Computed values

1. SnSi4C3Ge2 (P3m1), As substituting for C (next to 1 Si), 1 in 9: DFT-LDA electronic density of states near the Fermi level (within about 0.4 eV) 0.179 states/eV per atom
2. YCuSi (P6₃/mmc, #194), lanthanum atom occupying an yttrium lattice site (LaY), on 1 of 8 sublattice sites: r²SCAN electronic density of states near the Fermi level (within about 0.4 eV) 0.428 states/eV per atom
3. CrCo₂Zn₂ (I4/mmm, #139), titanium atom occupying a chromium lattice site (TiCr), on 1 of 5 sublattice sites: DFT-LDA electronic density of states near the Fermi level (within about 0.4 eV) 0.766 states/eV per atom
4. Ca₂BiO₄ (Fd3̄m, #227): DFT-LDA electronic density of states near the Fermi level (within about 0.4 eV) 0.341 states/eV per atom
5. tantalum diselenide (Cmcm, #63): r2SCAN+D3(BJ) electronic density of states near the Fermi level (within about 0.4 eV) 0.625 states/eV per atom
6. NbSiSb (P4/nmm, #129), bismuth atom occupying an antimony lattice site (BiSb), on 1 of 8 sublattice sites: r²SCAN electronic density of states near the Fermi level (within about 0.4 eV) 0.210 states/eV per atom
7. trigonal BaSi2 (P-3m1), neutral Au interstitial, 27-atom cell: OFR2 electronic density of states near the Fermi level (within about 0.4 eV) 0.292 states/eV per atom
8. Ti3AlC2 (P63/mmc), Ge substituting for C, 1 in 16: GGA-PBEsol electronic density of states near the Fermi level (within about 0.4 eV) 0.344 states/eV per atom
9. Ti₂Rh (I4/mmm, #139), lutetium atom occupying a rhodium lattice site (LuRh), on 1 of 9 sublattice sites: r2SCAN+SOC electronic density of states near the Fermi level (within about 0.4 eV) 0.829 states/eV per atom
10. Ti3VMo4Pd4 (I4mm): r2SCAN-L electronic density of states near the Fermi level (within about 0.4 eV) 0.683 states/eV per atom, energy of mixing ΔE_mix (reference states: VMoPd and TiMoPd, both in space group P4/nmm) -2.354 meV atom⁻¹
11. Ga2Al2N3As (P1), Ge substituting for As (next to 1 Al and 3 Ga), 1 in 4: SOGGA electronic density of states near the Fermi level (within about 0.4 eV) 0.050 states/eV per atom
12. ordered ZrPdCuGa₀.₅Al₀.₅ (P4̄m2, #115): BEEF-vdW electronic density of states near the Fermi level (within about 0.4 eV) 0.444 states/eV per atom
13. Ag2Cu (P3m1): r2SCAN+rVV10 electronic density of states near the Fermi level (within about 0.4 eV) 0.260 states/eV per atom
14. LiAg4Cu (Amm2): DFT-LDA electronic density of states near the Fermi level (within about 0.4 eV) 0.290 states/eV per atom
15. HfPt2Ag (P4/mmm): r²SCAN electronic density of states near the Fermi level (within about 0.4 eV) 0.258 states/eV per atom
16. LaZnIn (P63mc), Sn substituting for In, 1 in 8: GGA-PBEsol electronic density of states near the Fermi level (within about 0.4 eV) 0.420 states/eV per atom
17. Ta3VPt4 (Fmm2): r2SCAN+D3(BJ) electronic density of states near the Fermi level (within about 0.4 eV) 0.571 states/eV per atom, spin polarisation near the Fermi level -20.00 %, maximum spin magnetic moment on a single atom 1.477 Bohr magnetons, energy of mixing ΔE_mix (reference states: VPt and TaPt, both in space group Pmma) -28.09 meV atom⁻¹
18. MgLa₅Sc₂ (I4mm, #107): r²SCAN electronic density of states near the Fermi level (within about 0.4 eV) 1.194 states/eV per atom
19. full-Heusler MnCo₂Al: r²SCAN electronic density of states near the Fermi level (within about 0.4 eV) 0.743 states/eV per atom, spin polarisation near the Fermi level 24.92 %, maximum spin magnetic moment on a single atom 2.918 Bohr magnetons
20. A15 Nb₃In: OFR2 electronic density of states near the Fermi level (within about 0.4 eV) 1.312 states/eV per atom
21. Ba₂CoVO₆ (Fm3̄m, #225): DFT-LDA (remark: doubtful: the run may have ended in a false, metastable or unconverged electronic or spin state) electronic density of states near the Fermi level (within about 0.4 eV) 0.472 states/eV per atom, spin polarisation near the Fermi level -31.33 %, maximum spin magnetic moment on a single atom 1.550 Bohr magnetons
22. Ni3Ti-type TiPt₃, antimony atom occupying a platinum lattice site (SbPt) (site 1 of 2), on 1 of 24 sublattice sites: r²SCAN electronic density of states near the Fermi level (within about 0.4 eV) 0.594 states/eV per atom
23. ε-Fe₃Ge, ruthenium atom occupying an iron lattice site (RuFe), on 1 of 18 sublattice sites: GGA-PBEsol electronic density of states near the Fermi level (within about 0.4 eV) 0.878 states/eV per atom, spin polarisation near the Fermi level -22.02 %, total spin moment m_s of the cell 35.8 Bohr magnetons, maximum spin magnetic moment on a single atom 2.203 Bohr magnetons
24. Pd₂AuAgSn₄ (P2/m, #10), neutral tin vacancy (VSn) (next to 2 Ag, 1 Au and 3 Pd), 32 atoms per supercell: r²SCAN electronic density of states near the Fermi level (within about 0.4 eV) 0.395 states/eV per atom
25. SrCu₂O₃ (Cmmm, #65), nitrogen atom occupying an oxygen lattice site (NO) (3-fold site), on 1 of 18 sublattice sites: HSE electronic density of states near the Fermi level (within about 0.4 eV) 0.224 states/eV per atom
26. TiRh2Al (I4/mmm), neutral Ti-on-Al antisite, 32-atom cell: r²SCAN electronic density of states near the Fermi level (within about 0.4 eV) 0.531 states/eV per atom
27. SrHf₁₄Si₉ (P1, #1), distant dopant pair: r2SCAN+SOC electronic density of states near the Fermi level (within about 0.4 eV) 0.509 states/eV per atom
28. MoVSe₂Te₂ (P3m1, #156): rVV10 electronic density of states near the Fermi level (within about 0.4 eV) 0.299 states/eV per atom, spin polarisation near the Fermi level -26.16 %, maximum spin magnetic moment on a single atom 0.865 Bohr magnetons
29. L21 ZrAu₂In, platinum atom occupying a gold lattice site (PtAu), on 1 of 16 sublattice sites: r2SCAN+D3(BJ)-ATM electronic density of states near the Fermi level (within about 0.4 eV) 0.295 states/eV per atom
30. TaWCN (P6̄m2, #187), neutral tungsten vacancy (VW) (next to 6 C), 32 atoms per supercell: HSEsol electronic density of states near the Fermi level (within about 0.4 eV) 0.165 states/eV per atom
31. ZrAu₂Al (Fm3̄m, #225): r²SCAN electronic density of states near the Fermi level (within about 0.4 eV) 0.314 states/eV per atom
32. Ti5Ge3 (P63/mcm), Mn substituting for Ge, 1 in 12: r2SCAN+rVV10 electronic density of states near the Fermi level (within about 0.4 eV) 0.742 states/eV per atom